DFT results

r2SCAN + T-matrix and Boltzmann transport run on ZB gallium arsenide, substitutional scandium impurity at the gallium site (Sc_Ga), neutral, defect concentration 1 × 10²⁰ cm⁻³ (remark: this method missed its lab check) finished: lattice thermal conductivity at 300 K with a boundary scattering length of 20 nm = 5.94 W/m·K, lattice thermal conductivity at 300 K with a boundary scattering length of 100 nm = 11.5 W/m·K, lattice thermal conductivity at 300 K with a boundary scattering length of 1000 nm = 18.8 W/m·K
PBEsol + Boltzmann transport with a constant mean free path run on NaCl-type indium monotelluride, crystal structure from r2SCAN (remark: the same calculation in r2SCAN missed its lab check; without dispersion, so weakly bound layers or chains may lie too far apart) finished: effective carrier density derived from the magnitude of the averaged Hall coefficient at 295 K = 1.74 ×10²² cm⁻³, Hall mobility at 295 K divided by the mean free path in nm = 3.00 cm²/(V s)
CCSD(T)//ωB97X-D3(BJ) run on the gas-phase ion-pair formation e⁻ + RhBr(CO)2 → Rh(CO)2⁺ + Br⁻ + e⁻ (remark: not checked against measurements; a ground state's spin is unsure) finished: thermodynamic threshold energy at 0 K = 7.77 eV
DD-PBE0 on HSE06 geometries run on baddeleyite (zirconia), vacancy on the oxygen sublattice next to a substitutional fluorine impurity at the oxygen site (V_O–F_O), charge 0, spin 1/2, on the O site with 4 Zr at a mean 2.21 Å and the O site with 3 Zr at a mean 2.09 Å, about C1 symmetry, nucleus: Zr with 7 O at 2.04 to 2.29 Å, 5.81 Å from the atom with the most spin (remark: hardly checked against measurements for such a metal; much of the isotropic part may be the PAW potential's error; the isotropic part is numerically unsure by about 3 MHz; the orbital term is left out, and may be large; the isotropic part lacks core polarization) finished: a_iso(⁹¹Zr) = -9.17 MHz
harmonic transition-state theory on rev-vdW-DF2 run on reaction MoF5* + BH2* → MoF4* + BH2F* on Mo(110) precovered with 23.2 B per nm², A = 1.12 nm² (remark: this method missed its lab check on clean surfaces' barriers; a ligand has nearly left the adsorbed molecule; an adsorbed state may be short-lived; the barrier may be too low, as DFT didn't follow the whole path; only an estimate, as no saddle converged; further bonds break past the saddle) finished: log10(k_f/s⁻¹) at 200 °C, per site at unit coverages = 4.2, log10(k_f/s⁻¹) at 300 °C, per site at unit coverages = 5.5, log10(k_f/s⁻¹) at 400 °C, per site at unit coverages = 6.5
HSE06 run on diamond cubic silicon, substitutional selenium dopant next to a substitutional selenium dopant (Se_Si–Se_Si), N↑ − N↓ equivalent to 1 μB at q = +1 and 0 μB at q = 0 (remark: depends on the cell's size; such barriers missed their lab check, and real ones can be far lower) finished: Marcus barrier for electron capture in charge state +1 = 0.24 eV
r2SCAN+rVV10 run on BPSG with an atomic ratio B:P:Si = 3:2:14 (modeled as Si28B6P4O75), reaction P=O + HF → P(F)-OH of one molecule with one P=O bond, at an individual P=O group chosen for a low-lying transition state, bond distance 1.45 Å, target P bearing 4 O, the group's O linked to 1 P (remark: not checked against measurements; the glass is a bond-switching model) finished: E(pre-reaction complex) − E(empty glass) − E(free molecule) = -0.71 eV
optB88-vdW//PBE0-D3(BJ) run on gas-phase reaction Al(CH3CH(CH2)CH3)2F → AlF + CH3CH(CH3)CH2CH2CH(CH3)CH3 (remark: not checked against measurements) finished: enthalpy of reaction at 298 K = 70.0 kJ/mol